Computed values

crystal  symmetry  system  functional  remark  maximum zone-center phonon frequency (no LO-TO splitting) [cm-1]
HgO2  Pa-3  at 10 GPa  r2SCAN meta-GGA  without LO-TO splitting  859
TiMnRhGe  F-43m  +1.6% biaxial strain in the (001) plane  GGA-PBEsol  without LO-TO splitting  266
Cs$_2$Al$_2$As$_2$S  C2/m  at 2 gigapascals  B3LYP  without LO-TO splitting  403
Li$_2$CaMgBr$_4$Cl$_2$  P1  -  r2SCAN meta-GGA  without LO-TO splitting  293
Ti$_4$RuPd  P4/mmm  -2% biaxial strain parallel to (001)  HISS  without LO-TO splitting  360
Li$_2$CdSn  F-43m  -  HSE06 hybrid DFT  without LO-TO splitting  283
NaLu$_2$NbO$_6$  R3  -  HSE03+SOC  without LO-TO splitting  716
HfSn2S6  R-3  -  optB88-vdW  without LO-TO splitting  318
Ca$_2$HfTaSb$_4$  P2/m  -  HSEsol  without LO-TO splitting  218
SrH$_2$PbO$_2$BrCl  Cm  +3% axial strain along [100] at fixed cross-section  GGA-PBEsol  without LO-TO splitting  3613
Cu3Au-type TiZn$_3$  -  -  PET-OMAD-S (machine-learned potential)  without LO-TO splitting  252
In2O  P63mc  on the lattice of Sc2O  r2SCAN meta-GGA  without LO-TO splitting  242
NiGaO$_3$  P6$_3$/mmc  -0.5% biaxial strain parallel to (11-20)  SevenNet-0 (machine-learned potential)  without LO-TO splitting  581
CuPb$_2$As$_3$  Cc  +3% biaxial strain in (010), no Poisson relaxation  r2SCAN meta-GGA  without LO-TO splitting  203
Mo$_3$Se$_3$S$_2$Te  P1  -  rVV10  without LO-TO splitting  424
ScSbO$_4$  C2/m  -  r2SCAN meta-GGA  without LO-TO splitting  863